First-principles data

formula, symmetry, case, theory, remark, result
TiSi₂, "Fddd, orthorhombic", "Zn randomly substituted for Si, 6.2 defects per 100 lattice sites, i.e. 9% of the Si sublattice", r2SCAN on PBEsol geometries, -, rough share of the projected density of states at the Fermi level (on Ti) 81 %; rough share of the projected density of states at the Fermi level (on Si) 15 %; rough share of the projected density of states at the Fermi level (on Zn) 4 %
amorphous-phase Ti₇₂C₁₈N₁₀, -, prepared by the melt-quenching technique, r2SCAN on PBEsol geometries, a learned potential made the glass, rough share of the projected density of states at the Fermi level (on Ti) 98 %; rough share of the projected density of states at the Fermi level (on C) 2 %; rough share of the projected density of states at the Fermi level (on N) 1 %
CoSi, "P2₁3, cubic", "O atoms dispersed at random in the lattice interstices, concentration of 12.0 per 100 lattice sites, magnetic moments initialized parallel", GGA-PBEsol, "a cell changed shape, which a film might not allow; not fully relaxed", rough share of the projected density of states at the Fermi level (on Co) 92 %; rough share of the projected density of states at the Fermi level (on Si) 5 %; rough share of the projected density of states at the Fermi level (on O) 4 %
NiSi, "Pnma, orthorhombic", "Sb randomly substituted for Si, 12.0 defects per 100 lattice sites, i.e. 24% of the Si sublattice", r2SCAN on PBEsol geometries, "a cell changed shape, which a film might not allow", rough share of the projected density of states at the Fermi level (on Ni) 80 %; rough share of the projected density of states at the Fermi level (on Si) 14 %; rough share of the projected density of states at the Fermi level (on Sb) 7 %
CaSi, "Cmcm, orthorhombic", "Ca randomly substituted for Si, 6.2 defects per 100 lattice sites, i.e. 12% of the Si sublattice", r2SCAN on PBEsol geometries, many defects may have changed form on relaxing, rough share of the projected density of states at the Fermi level (on Ca) 75 %; rough share of the projected density of states at the Fermi level (on Si) 25 %
amorphous Ni3Si, -, "melt-quenched, begun with parallel moments", GGA-PBEsol, one sample is partly crystalline; a learned potential made the glass, rough share of the projected density of states at the Fermi level (on Ni) 97 %; rough share of the projected density of states at the Fermi level (on Si) 3 %
CoSi₂, "Fm3̄m, cubic", "Sn randomly substituted for Si, 2.9 defects per 100 lattice sites, i.e. 4% of the Si sublattice", r2SCAN on PBEsol geometries, -, rough share of the projected density of states at the Fermi level (on Co) 77 %; rough share of the projected density of states at the Fermi level (on Si) 20 %; rough share of the projected density of states at the Fermi level (on Sn) 3 %
Ta, "Im3̄m, cubic", "F atoms dispersed at random in the lattice interstices, 3.0 defects per 100 lattice sites", r2SCAN on PBEsol geometries, -, rough share of the projected density of states at the Fermi level (on Ta) 100 %; rough share of the projected density of states at the Fermi level (on F) 0.0 %